When [Ba(C2H7O7P2)(H2O)6]+ (solvent: water) (dodecahedral, singlet, ligand bound by 2 phosphoryl O, protonated at alcohol O and phosphoryl O ×3; ligand, in any protonation state: 1-hydroxyethane-1,1-diphosphonate) is calculated with ωB97M-V/SMD//B3LYP-D4 with no outer waters, the Wiberg bond order between Ba and the ligand's phosphoryl O is 0.05 and the barium–water Wiberg bond order (WBO) is 0.04.